{"formula": "Ti3Zn4", "sg": "R-3, rhombohedral", "xc": "DFT-r2SCAN", "reflectance (450 nm) [%]": 52, "reflectance (550 nm) [%]": 53, "reflectance (633 nm) [%]": 55, "reflectance (650 nm) [%]": 55}
{"formula": "Co5Ni", "sg": "Cmmm, orthorhombic", "xc": "DFT-r2SCAN", "reflectance (450 nm) [%]": 57, "reflectance (550 nm) [%]": 61, "reflectance (633 nm) [%]": 66, "reflectance (650 nm) [%]": 66}
{"formula": "Ni8Ge2As", "sg": "C2/m, monoclinic", "xc": "DFT-r2SCAN", "reflectance (450 nm) [%]": 45, "reflectance (550 nm) [%]": 53, "reflectance (633 nm) [%]": 57, "reflectance (650 nm) [%]": 58}
{"formula": "BaSrMg2In2", "sg": "P-3m1, trigonal", "xc": "DFT-r2SCAN", "reflectance (450 nm) [%]": 48, "reflectance (550 nm) [%]": 46, "reflectance (633 nm) [%]": 55, "reflectance (650 nm) [%]": 57}
{"formula": "Zr2Zn", "sg": "I4/mcm", "xc": "DFT-r2SCAN", "reflectance (450 nm) [%]": 58, "reflectance (550 nm) [%]": 60, "reflectance (633 nm) [%]": 62, "reflectance (650 nm) [%]": 63}
{"formula": "Ra2PtScO6", "sg": "Fm-3m, cubic", "xc": "DFT-r2SCAN", "reflectance (450 nm) [%]": 16, "reflectance (550 nm) [%]": 14, "reflectance (633 nm) [%]": 11, "reflectance (650 nm) [%]": 10}
{"formula": "V2Ni9As", "sg": "P4/mmm, tetragonal", "xc": "DFT-r2SCAN", "reflectance (450 nm) [%]": 64, "reflectance (550 nm) [%]": 65, "reflectance (633 nm) [%]": 67, "reflectance (650 nm) [%]": 67}
{"formula": "SmOs2Si2", "sg": "I4/mmm", "xc": "DFT-r2SCAN", "reflectance (450 nm) [%]": 37, "reflectance (550 nm) [%]": 38, "reflectance (633 nm) [%]": 41, "reflectance (650 nm) [%]": 42}
{"formula": "Ti3Al", "sg": "Pmmn", "xc": "DFT-r2SCAN", "reflectance (450 nm) [%]": 54, "reflectance (550 nm) [%]": 54, "reflectance (633 nm) [%]": 56, "reflectance (650 nm) [%]": 56}
{"formula": "BaPtGeSi2", "sg": "I4mm, tetragonal", "xc": "DFT-r2SCAN", "reflectance (450 nm) [%]": 48, "reflectance (550 nm) [%]": 45, "reflectance (633 nm) [%]": 48, "reflectance (650 nm) [%]": 50}
{"formula": "Zr3AuN", "sg": "Pm-3m, cubic", "xc": "DFT-r2SCAN", "reflectance (450 nm) [%]": 55, "reflectance (550 nm) [%]": 51, "reflectance (633 nm) [%]": 51, "reflectance (650 nm) [%]": 51}
{"formula": "La2ScPd2", "sg": "P4/mbm, tetragonal", "xc": "DFT-r2SCAN", "reflectance (450 nm) [%]": 49, "reflectance (550 nm) [%]": 51, "reflectance (633 nm) [%]": 51, "reflectance (650 nm) [%]": 52}
{"formula": "MnCoB2", "sg": "Amm2, orthorhombic", "xc": "DFT-r2SCAN", "reflectance (450 nm) [%]": 48, "reflectance (550 nm) [%]": 51, "reflectance (633 nm) [%]": 53, "reflectance (650 nm) [%]": 53}
{"formula": "BaMg2In4Al", "sg": "R-3m, rhombohedral", "xc": "DFT-r2SCAN", "reflectance (450 nm) [%]": 72, "reflectance (550 nm) [%]": 76, "reflectance (633 nm) [%]": 77, "reflectance (650 nm) [%]": 77}
{"formula": "YAgGa", "sg": "P-62m, hexagonal", "xc": "DFT-r2SCAN", "reflectance (450 nm) [%]": 50, "reflectance (550 nm) [%]": 49, "reflectance (633 nm) [%]": 49, "reflectance (650 nm) [%]": 50}
{"formula": "Ca2AgSi", "sg": "P21/m, monoclinic", "xc": "DFT-r2SCAN", "reflectance (450 nm) [%]": 45, "reflectance (550 nm) [%]": 53, "reflectance (633 nm) [%]": 56, "reflectance (650 nm) [%]": 56}
{"formula": "Sc8C3O4N", "sg": "R-3m", "xc": "DFT-r2SCAN", "reflectance (450 nm) [%]": 30, "reflectance (550 nm) [%]": 30, "reflectance (633 nm) [%]": 25, "reflectance (650 nm) [%]": 24}
{"formula": "ScMgPdSn", "sg": "F-43m, cubic", "xc": "DFT-r2SCAN", "reflectance (450 nm) [%]": 42, "reflectance (550 nm) [%]": 34, "reflectance (633 nm) [%]": 48, "reflectance (650 nm) [%]": 51}
{"formula": "Hg3Tl6SeS2", "sg": "C2/m, monoclinic", "xc": "r2SCAN+rVV10", "reflectance (450 nm) [%]": 52, "reflectance (550 nm) [%]": 43, "reflectance (633 nm) [%]": 41, "reflectance (650 nm) [%]": 40}
{"formula": "BaLa2Zn3", "sg": "P4/mmm, tetragonal", "xc": "DFT-r2SCAN", "reflectance (450 nm) [%]": 61, "reflectance (550 nm) [%]": 63, "reflectance (633 nm) [%]": 59, "reflectance (650 nm) [%]": 59}
{"formula": "ScZrCuZn", "sg": "F-43m, cubic", "xc": "DFT-r2SCAN", "reflectance (450 nm) [%]": 38, "reflectance (550 nm) [%]": 42, "reflectance (633 nm) [%]": 49, "reflectance (650 nm) [%]": 51}
{"formula": "Pd12Cu3Ga", "sg": "P4/mmm, tetragonal", "xc": "DFT-r2SCAN", "reflectance (450 nm) [%]": 62, "reflectance (550 nm) [%]": 66, "reflectance (633 nm) [%]": 69, "reflectance (650 nm) [%]": 69}
{"formula": "LaPd2AlSn", "sg": "P4/nmm, tetragonal", "xc": "DFT-r2SCAN", "reflectance (450 nm) [%]": 39, "reflectance (550 nm) [%]": 58, "reflectance (633 nm) [%]": 66, "reflectance (650 nm) [%]": 67}
{"formula": "Mg5AgIn6", "sg": "Immm, orthorhombic", "xc": "DFT-r2SCAN", "reflectance (450 nm) [%]": 84, "reflectance (550 nm) [%]": 83, "reflectance (633 nm) [%]": 79, "reflectance (650 nm) [%]": 78}
{"formula": "Y5Ru3Ga2", "sg": "I213", "xc": "DFT-r2SCAN", "reflectance (450 nm) [%]": 53, "reflectance (550 nm) [%]": 52, "reflectance (633 nm) [%]": 51, "reflectance (650 nm) [%]": 51}
{"formula": "Ac2RhSi3", "sg": "Fmmm", "xc": "DFT-r2SCAN", "reflectance (450 nm) [%]": 45, "reflectance (550 nm) [%]": 48, "reflectance (633 nm) [%]": 46, "reflectance (650 nm) [%]": 45}
{"formula": "MgInTe2", "sg": "R-3m, rhombohedral", "xc": "r2SCAN+rVV10", "reflectance (450 nm) [%]": 33, "reflectance (550 nm) [%]": 40, "reflectance (633 nm) [%]": 46, "reflectance (650 nm) [%]": 45}
{"formula": "Sc2OsGa", "sg": "P4/mmm", "xc": "DFT-r2SCAN", "reflectance (450 nm) [%]": 50, "reflectance (550 nm) [%]": 55, "reflectance (633 nm) [%]": 57, "reflectance (650 nm) [%]": 57}
{"formula": "YNiIn2", "sg": "Cmcm, orthorhombic", "xc": "DFT-r2SCAN", "reflectance (450 nm) [%]": 45, "reflectance (550 nm) [%]": 51, "reflectance (633 nm) [%]": 53, "reflectance (650 nm) [%]": 53}
{"formula": "EuCuGa3", "sg": "I4mm, tetragonal", "xc": "DFT-r2SCAN", "reflectance (450 nm) [%]": 53, "reflectance (550 nm) [%]": 58, "reflectance (633 nm) [%]": 57, "reflectance (650 nm) [%]": 57}
{"formula": "BaRhPt2Ga4", "sg": "R-3m, rhombohedral", "xc": "DFT-r2SCAN", "reflectance (450 nm) [%]": 37, "reflectance (550 nm) [%]": 50, "reflectance (633 nm) [%]": 55, "reflectance (650 nm) [%]": 56}
{"formula": "Mg4In2Sn3", "sg": "P-1, triclinic", "xc": "DFT-r2SCAN", "reflectance (450 nm) [%]": 82, "reflectance (550 nm) [%]": 82, "reflectance (633 nm) [%]": 82, "reflectance (650 nm) [%]": 82}